DFT results

## Zr$_{3}$RhNi$_{2}$Ga$_{3}$ intermetallic in P$\bar{6}$2m, No. 189, (10$\bar{1}$0) surface plane, 17.9-Å-thick slab
r2SCAN+rVV10 results
near-Fermi-level density of states (DOS, window half-width ≈ 0.2 eV): 0.624 states/eV per atom

## Cs$_{5}$AuBr$_{4}$ (cesium gold bromide) in I4/mmm, No. 139, (100) surface plane, 10.2-Å-thick slab
HSE12 results
remark: doubtful: it includes the strain energy of another functional's geometry
surface energy: 0.16 J/m2

## Be$_{2}$Hf intermetallic in P6/mmm, No. 191
GAM results
near-Fermi-level density of states (DOS, window half-width ≈ 0.4 eV): 0.534 states/eV per atom

## LuCuZnAs2 in P3m1, neutral Zn vacancy, 30-atom cell
r2SCAN results
average nearest-neighbor outward relaxation at the defect site: -0.073 Å
maximum change in position of a host atom: 0.126 Å